hcp Ru(0001) / AlNi-terminated Cmmm Ni5Al3(001) junction, bottom-up sequence, lattice matching 15:4 (surface cells), largest strain 2.7%, in-plane rotation of close-packed rows 14° per successive crystal | r2SCAN (remark: this method missed its lab check; an idealized interface; it has moments that may be an artifact) | work of adhesion (between the lower Ru and the upper Ni5Al3) 4.09 J/m²
B20 CoSi(001) / 4 atomic planes of hcp Ru(0001) / B20 CoSi(001) junction, layers given from bottom to top, coincidence supercell of 5:15:5 surface cells, strain ≤ 1.7%, close-packed directions rotated by 3° then 3° from one crystal to the next | r2SCAN (remark: this method missed its lab check; an idealized interface) | work of adhesion (between the lower CoSi and the Ru) 3.58 J/m²
L12 Al3Sc(111) / 7 atomic planes of N-terminated rock-salt TaN(111) / L12 Al3Sc(111) junction, bottom/middle/top, surface cell ratio 4:13:4, ε_max = 2.1%, in-plane rotation of close-packed rows between adjacent crystals 14° (lower interface), 14° (upper interface), leads co-oriented | r2SCAN (remark: this method missed its lab check; an idealized interface) | work of adhesion (between the lower Al3Sc and the TaN) 1.63 J/m²
Si-terminated fluorite CoSi2(111) / 3 atomic planes of Ta-terminated rock-salt TaN(111) / Si-terminated fluorite CoSi2(111) junction, bottom/middle/top, surface cell ratio 9:13:9, ε_max = 0.4%, in-plane rotation of close-packed rows between adjacent crystals 14° (lower interface), 14° (upper interface), leads co-oriented | r2SCAN (remark: this method missed its lab check; an idealized interface) | work of adhesion (between the lower CoSi2 and the TaN) 3.98 J/m²